Computed values

Q: What does DFT (PBEsol) give for KAuS5 (Ibam) (+1.2% shear strain between [010] and [001]) (remark: doubtful: the differences between the cells may be largely numerical noise or rounding)?
A: The hole effective mass (harmonic mean over directions) is 1.654 m₀.

Q: What does DFT (PBE) give for tantala (Cm) (-1.6% uniaxial strain along [001]) (remark: doubtful)?
A: The hole effective mass (harmonic mean over directions) is 2.393 m₀.

Q: What does DFT-LDA give for Li2TaNbO6 (C2/c)?
A: The hole effective mass (harmonic mean over directions) is 1.574 m₀.

Q: What does rev-vdW-DF2 give for Ni2Cl3Br (C2/m)?
A: The hole effective mass (harmonic mean over directions) is 1.069 m₀ and the largest on-site spin moment is 1.425 μB.

Task: estimate the DFT (PBE) result for CdSn3O4 (Cm) (remark: doubtful).
Answer: hole effective mass (harmonic mean over directions) 0.794 m₀

Task: estimate the DFT (PBE) result for CsTlAs2F12 (P-1) (-3.6% biaxial strain in the (001) plane, other dimensions held) (remark: doubtful).
Answer: hole effective mass (harmonic mean over directions) 8.890 m₀

Task: estimate the DFT (PBE) result for Zn6SeSTe4 (C222).
Answer: hole effective mass (harmonic mean over directions) 0.195 m₀

Task: estimate the PBE+D3(BJ) result for Ge5SiP6 (Cm) (+2.4% uniaxial strain along [100]).
Answer: hole effective mass (harmonic mean over directions) 0.303 m₀, ΔE vs. the undeformed cell 1.035 meV per atom and axial stress under uniaxial loading (tensile positive) 0.752 GPa

Task: estimate the DFT-LDA result for Li2TiWF12 (R-3m) (-1.5% biaxial strain in the (0001) plane).
Answer: hole effective mass (harmonic mean over directions) 5.334 m₀

Q: What does DFT (PBEsol) give for YSi2NbO8 (I-4m2)?
A: The hole effective mass (harmonic mean over directions) is 2.425 m₀.

Task: estimate the mBJ result for CdZnIn4O8 (F-43m) (at 20 GPa) (remark: doubtful).
Answer: hole effective mass (harmonic mean over directions) 1.374 m₀

Task: estimate the DFT (PBEsol) result for Sc3GaO6 (R3) (remark: doubtful).
Answer: hole effective mass (harmonic mean over directions) 3.362 m₀